First-principles data

r2SCAN+rVV10 gives a surface Si atom (bonded to 3 Si, and to O of the adsorbate; 0.3 Å below the adsorbate-free surface's top heavy atom) beside reacted WOCl4 (split into Cl2OW (on Si) and 2 × Cl (on Si)) on bare Si(100), with buckled dimers (p(2×2)) (coverage 0.85 per nm²) (remark: other products may be lower) a minimum Si–Si bond length of 2.35 Å, a largest bond length d(Si–Si) of 2.55 Å and a Si(surface)-O(adsorbate) bond distance of 1.72 Å.